| crystal | space group | system | functional | result |
|---|---|---|---|---|
| O6 Pb1 Sr1 Zr2 | Pmm2 | - | MACE-MPA-0 (machine-learned potential) | bulk modulus 127 GPa |
| La3 Si2 | P4/mbm | - | PBE | volume 28 Å³ per atom |
| AlNO4 | P3121 | +1.5% shear strain between [0001] and [1-100] | PBE0@PBE | computed smallest direct gap 8.771 eV |
| Cl1 Cs1 H1 K1 | P4mm | +2.4% [001] uniaxial strain | LDA | electron effective mass 0.83 electron masses |